Calculated properties

We ran GGA-PBEsol on the (100) TiSiO₄ surface (Cmmm) (thickness t = 6.2 Å) and found that its mean distance to the closest neighbouring atom is 1.754 Å, its slab thickness between the outermost nuclei is 5.905 Å and its closest atom–atom distance is 1.652 Å.
When the (112̄0) In₃PAsSb surface (P3m1) (thickness t = 4.4 Å) is calculated with GGA-PBEsol, the mean distance to the closest neighbouring atom is 2.582 Å, the slab thickness between the outermost nuclei is 3.191 Å and the closest atom–atom distance is 2.489 Å.
When a sheet of NbTaO4 (Cm) (2 layers) is calculated with PBE+D3(BJ), the mean distance to the closest neighbouring atom is 2.024 Å, the geometric thickness (center to center of the outermost atoms) is 7.308 Å and the average spacing between neighboring layers is 4.927 Å.
We ran GGA-PBE on the (001) surface of B33 ZrNi (Cmcm) (12.2 Å film) and found that its mean distance to the closest neighbouring atom is 2.603 Å, its slab thickness between the outermost nuclei is 10.03 Å and its closest atom–atom distance is 2.565 Å.